Calculated properties

4H-silicon carbide (space group P6_3mc, no. 186), F(i) center, 4H, q = +1
functional: r2SCAN
net atomic charge from Bader analysis for one Si atom 3.2 Å from the center of the defect: 2.74 e
net atomic charge from Bader analysis for one C atom 3.3 Å from the center of the defect: -2.72 e
net atomic charge from Bader analysis for one C atom 3.5 Å from the center of the defect: -2.73 e
net atomic charge from Bader analysis for one C atom 4.1 Å from the center of the defect: -2.73 e

α-quartz SiO2 (space group P3221), interstitial Si, charge +2, atom: Si with 2 O at 1.62 to 1.99 Å, part of the defect
functional: r2SCAN
net Bader charge on Si in the ground state: 1.70 e
change in Si Bader charge relative to the perfect crystal: -1.53 e